First-principles data

r2SCAN, from the optical spectrum predicts that Mg3GeN (Pm-3m) has a plasma frequency ωp of the free electrons of 4.20 eV.